First-principles data

r2SCAN with spin–orbit coupling predicts that Ta3Mo2Fe (P4/mmm) has a MAE/V of 3.56 MJ/m³ and a magnetic anisotropy ΔE of 2.1 meV per magnetic atom. Experimentally, PtS2 (P-3m1) has a band gap of 0.95 eV (layer-type structure). HSE06 gives PtS2 (R-3m, no. 166) a computed electronic band gap of 1.76 eV. r2SCAN predicts that SrPbHgO2Cl2 (Cm, no. 8) has an elastic constant C44 of 20.9 GPa, an elastic constant C55 of 11.4 GPa, an elastic constant C66 of 13.4 GPa, an elastic constant C15 of 0.6 GPa, an elastic constant C25 of 0.7 GPa and an elastic constant C35 of -2.3 GPa. r2SCAN predicts that Ce2CuScS5 (Cmc21, no. 36) has an atomic volume of 20.7 Å³/atom.